Simulation summary

At the r²SCAN+D3(BJ) level, ordered As2S2Te0.5Se0.5 [Imm2, orthorhombic] (-3% strain applied along the [100] axis) shows a lattice constant a of 6.106 Å, a lattice constant b of 6.399 Å, a lattice constant c of 14.04 Å, a density of 3.840 g/cm³, a mean distance to the nearest neighbour of 2.324 Å and a shortest distance from As to its first shell of neighbours of 2.256 Å.